Simulation summary

DFT-r2SCAN run on MgZn7Se8 (F-43m), Sn on Se's site, an ordered alloy, on the 16e site with 4 Zn neighbours at a mean 2.47 Å finished: minimum Sn–Se interatomic distance in charge state +4 = 2.76 Å, magnitude of the Sn displacement from its lattice site for defect charge +4 = 1.72 Å, minimum Sn–Zn interatomic distance in charge state -1 = 2.49 Å, magnitude of the Sn displacement from its lattice site for defect charge -1 = 0.05 Å, minimum Sn–Zn interatomic distance in charge state -2 = 2.46 Å, magnitude of the Sn displacement from its lattice site for defect charge -2 = 0.04 Å